Computed values

formula, case, theory, remark, transition-state energy relative to the separated reactants [eV]
a-HfO2 (6.7 OH/nm²), "reaction [C6H6N]* + InMe3 → Me* + [C6H6N]InMe2 (InMe3 = trimethylindium) at a full inhibitor layer of aniline (bound by aniline + OH* → C6H6N* + H2O; 4.2 per nm²), less one molecule per cell,, 1.19 nm² periodic slab model", r²SCAN+rVV10, "not checked against measurements; from a constrained structure, not a true saddle; one patch of a glass that a learned potential made; the products lie above the transition state", 0.22